Q: What does r2SCAN give for the (010) surface of monoclinic GaAlAsP (space group #8) (11.8 Å thin film)?
A: The valence band maximum below the vacuum level is 5.6 eV.

Q: What does PBEsol give for the (010) surface of orthorhombic platinum palladium nickel silicide PtPd3Ni2Si3 (space group #38) (5.3 Å thin film)?
A: The electron work function is 4.7 eV.

Task: estimate the PBEsol result for Eu_La in trigonal La2O2Se (lanthanum oxyselenide) (space group #164) (substituted fraction x = 1/12) (remark: doubtful).
Answer: cell spin magnetic moment 6.169 μB and maximum local spin moment 6.116 μB

Task: estimate the PBE result for the (001) surface of cubic NaIn intermetallic (space group #227) (7.4 Å thin film).
Answer: electron work function 3.1 eV

Q: What does PBEsol give for neutral V_W in delta-tungsten mononitride (36-site supercell)?
A: The average displacement of first-nearest-neighbor atoms away from the defect site is 0.043 Å and the greatest distance moved by any host atom is 0.146 Å.

Task: estimate the PET-OMat-S (machine-learned potential) result for monoclinic In6As5P (space group #8).
Answer: E_f -0.2 eV/atom

Q: What does PBE give for a neutral Se vacancy in a sheet of TlGaSSe (36-atom cell)?
A: The vertical distance between the top and bottom atoms is 5.293 Å, the average displacement of first-nearest-neighbor atoms away from the defect site is -0.240 Å and the greatest distance moved by any host atom is 0.906 Å.

Q: What does rev-vdW-DF2 give for orthorhombic BN (boron nitride) (space group #42)?
A: The unit cell dimension a is 2.515 Å, the b lattice parameter is 6.578 Å, the c-axis length is 4.349 Å, the ρ_calc is 2.291 g/cm³, the avg. NN distance rNN is 1.451 Å and the average layer-to-layer distance is 3.289 Å.
Measurements on BN (c-BN, diamond-like, F-43m) find a density of 3.43 g/cm³.

Task: estimate the PBE result for the (11-20) surface of hexagonal TiAl (titanium aluminide) (space group #187) (7.2 Å thin film).
Answer: density of states within about 0.2 eV of the Fermi energy 0.925 states/eV per atom

Task: estimate the PBE result for the (11-20) surface of trigonal gold indium telluride AuInTe2 (space group #156) (4.6 Å thin film).
Answer: avg. NN distance rNN 2.696 Å, slab thickness d between the centres of the outermost atoms 3.378 Å and shortest interatomic distance d_min 2.626 Å

Task: estimate the PBEsol result for rhombohedral cadmium zinc tin oxide CdZnSn2O6 (space group #146).
Answer: volume per atom 13 A^3/atom

Q: What does PBEsol give for the (11-20) surface of B3N2P (space group P3m1) (6.9 Å film)?
A: The E_vac − E_CBM is 4.7 eV.

Q: What does PBEsol give for Na6GeSe (space group P-6m2)?
A: The density of states within about 0.4 eV of the Fermi energy is 0.283 states/eV per atom.

Q: What does PBEsol give for the (0001) surface of 4H-germanium (space group #194) (H-terminated 6.7 Å slab)?
A: The E_vac − E_CBM is 3.9 eV.

Q: What does HSE06@PBE give for orthorhombic Ga2SeS (space group #31)?
A: The theoretical bandgap is 2.1 eV.

Task: estimate the PBEsol result for the (11-20) surface of trigonal In3PAs2 (space group #156) (4.3 Å thin film).
Answer: valence band maximum below the vacuum level 5.2 eV

Q: What does HSEsol give for the (110) surface of tetragonal zircon BVO (10.3 Å thin film)?
A: The theoretical minimum vertical band gap is 3.784 eV.

Q: What does PBEsol give for the (11-20) surface of SnSeTe (space group P3m1) (10.3 Å film)?
A: The electron work function is 4.8 eV.

Q: What does PBEsol give for Cl_C in cubic Ti4C3N (space group #221) (substituted fraction x = 1/12)?
A: The unit cell dimension a is 4.316 Å, the mean dopant-site bond length (CN = 6) is 2.337 Å and the lattice volume change on a per-atom basis is 3.246 %.

Q: What does PW91 give for the (100) surface of orthorhombic HfGeO4 (hafnium germanate) (space group #65) (9.9 Å thin film) (remark: doubtful: it includes the strain energy of another functional's geometry)?
A: The surface energy σ is 0.9 J/m^2.

Q: What does PBEsol give for Al3PSbAs (space group Cm) (remark: doubtful: it includes the strain energy of another functional's geometry)?
A: The ΔH_mix relative to Al3PAs2 (Cm) and Al3PSb2 (Cm) is 19.73 meV/atom.

Task: estimate the PBEsol+D3(BJ) result for the (11-20) surface of rhombohedral BiSb (bismuth antimonide) (space group #160) (11.2 Å thin film).
Answer: electron work function 4.3 eV

Q: What does PBE+D3(BJ) give for P_Te (next to 3 Ga) in hexagonal indium gallium telluride InGaTe2 (space group #187) (substituted fraction x = 1/16)?
A: The unit cell dimension a is 4.178 Å, the c-axis length is 16.68 Å, the mean dopant-site bond length (CN = 3) is 2.398 Å and the lattice volume change on a per-atom basis is -2.902 %.

Task: estimate the LDA result for a sheet of MoSeTe (space group Pmn21) (1 layer) (remark: doubtful).
Answer: E_vac − E_CBM 5.1 eV

Task: estimate the PBEsol result for the (010) surface of arsenopyrite iron sulfarsenide (11.2 Å thin film) (remark: doubtful).
Answer: surface energy σ 1.5 J/m^2

Task: estimate the PBEsol result for the (110) surface of tetragonal WMoGeSi3 (space group #99) (6.8 Å thin film).
Answer: density of states within about 0.2 eV of the Fermi energy 0.666 states/eV per atom

Q: What does LDA give for the (110) surface of Cs2HgO2 (space group I4/mmm) (6.4 Å film) (remark: doubtful: it includes the strain energy of another functional's geometry)?
A: The surface energy σ is 0.2 J/m^2.

Q: What does PBE give for the (110) surface of monoclinic GaNbO4 (gallium niobate) (space group #12) (10.8 Å thin film) (remark: doubtful: it includes the strain energy of another functional's geometry)?
A: The surface energy σ is 0.6 J/m^2.

Q: What does PBEsol give for perovskite MgGeO3 (space group Pnma) (remark: doubtful)?
A: The directional harmonic mean hole mass ⟨1/mh*⟩⁻¹ is 1.393 mₑ.

Q: What does PBEsol give for the (11-20) surface of hexagonal MgPb2 intermetallic (space group #187) (6.9 Å thin film)?
A: The electron work function is 3.6 eV.

Q: What does PBE give for trigonal CoPdNi intermetallic (space group #156)?
A: The longitudinal sound velocity vl (polycrystalline) is 5.448 km/s, the vt (polycrystal) is 2.872 km/s and the Debye characteristic temperature from elastic data is 410.9 K.

Q: What does PBEsol give for cubic sodium silver fluoride Na3AgF4 (space group #221)?
A: The effective mass of electrons is 0.49 mₑ.